crystal	symmetry	functional	colour CIELAB (L*)	colour CIELAB (a*)	colour CIELAB (b*)	colour CIELAB (C*)
monoclinic Au₆ScY₂	C2/m	DFT (r2SCAN)	75	1	7	7